Computed values

[DFT (r2SCAN)] Fe3Co4Ge in R-3m: magnetic moment = 1.99 μB/atom